AlRhRuTi (F-43m), -2.4% biaxial strain in the (110) plane by r²SCAN -> volume per atom 13.4 Å³ per atom
CsNaZnS2 (C2/c), +3% uniaxial strain along [100], other dimensions held by PBEsol -> direction-averaged hole mass m<sub>h</sub> (harmonic mean) 0.798 m0, energy relative to the unstrained structure 2.166 meV per atom, longitudinal stress in uniaxial tension (+) or compression (−) 1.058 GPa
UIr3 (Pm-3m) by PET-OMat-S (machine-learned potential) -> Hill shear modulus 133.9 GPa, Young's modulus (Voigt–Reuss–Hill average) 342.9 GPa, elastic constant C<sub>11</sub> 416.2 GPa, elastic constant C<sub>12</sub> 181.6 GPa, elastic constant C<sub>44</sub> 146.4 GPa, ν<sub>H</sub> 0.280
VLuPO (Pmma), +2% biaxial strain in the (100) plane by HSE06 -> total magnetic moment per atom 0.00 Bohr magnetons per atom
MnFe6 (C2/m) by r²SCAN (remark: not the ground state) -> density of electronic states g(E) within roughly 0.2 eV on either side of the Fermi level 0.981 states/eV per atom, spin polarization P close to the Fermi level -22.29 %, largest on-site spin moment 2.574 μ_B
Ga<sub>2</sub>InTeSe<sub>2</sub> (P3m1), -1% biaxial strain in the (0001) plane by GW (G0W0 from HSE06) -> calculated VBM–CBM gap 1.48 eV
Ni<sub>2</sub>TaHg (P4/mmm) by r²SCAN -> volume per atom 14.9 Å³ per atom
Pd3In (Fm-3m) by LDA -> volume per atom 15.3 Å³ per atom